DFT results

| formula | symmetry | system | theory | cobalt Bader net charge at a total defect charge of +1 [e] | cobalt Bader net charge at a total defect charge of 0 [e] | cobalt Bader net charge at a total defect charge of -1 [e] |
|---|---|---|---|---|---|---|
| MgZn3Se4 | P-43m | Co on Mg's site, an ordered alloy | r²SCAN | 0.91 | 0.84 | 0.54 |